Computed values

| compound | symmetry | system | method | result |
|---|---|---|---|---|
| lanthanum scandium zirconium phosphide LaScZr2P4 | P21/m | SL with (m, n) = (2, 2) | PBEsol | volume 19.9 Å3/atom |
| CrCoSi | P63/mmc | - | PET-OMat-S (machine-learned potential) | VRH shear modulus G 70.75 GPa; Young's modulus E in the Hill approximation 189.0 GPa; single-crystal elastic constant C11 342.8 GPa; single-crystal elastic constant C12 181.0 GPa; single-crystal elastic constant C13 98.98 GPa; single-crystal elastic constant C33 301.1 GPa |
| MnCo2 | Fd-3m | - | MACE-MPA-0 (machine-learned potential) | Poisson's ratio (Voigt–Reuss–Hill average) 0.306; longitudinal sound velocity vl (polycrystalline) 5.701 km/s; polycrystalline shear wave velocity 3.015 km/s; elastic Debye temperature θD 437.5 K |
| As2 Ga3 In1 N2 | P-4m2 | - | r²SCAN | ΔEf -0.19 eV atom⁻¹ |
| Ag1 In1 S1 Se1 | R-3m | SL with (m, n) = (2, 2) | PBEsol | mass density 6.795 g/cm3; mean nearest-neighbour distance 2.714 angstrom; length of lattice vector a 3.847 angstrom; unit-cell edge length c 38.17 angstrom; average bond length from Se to its 6 closest atoms 2.772 angstrom; average bond length from S to its 6 closest atoms 2.693 angstrom |
| TaVIr2 | P4/mmm | 1 + 1 superlattice | PET-OMat-S (machine-learned potential) | ΔEf -0.55 eV atom⁻¹ |
| Al2 Cr1 Ga2 Ti4 W1 | P2/m | SL with (m, n) = (2, 2) | PBEsol | average bond length from Ga to its 9 closest atoms 2.619 angstrom; average bond length from Al to its 9 closest atoms 2.649 angstrom |
| thallium indium antimonide TlInSb4 | P6/mmm | SL with (m, n) = (2, 2) | PET-MAD-S 1.6 (machine-learned potential) | volume 28.1 Å3/atom |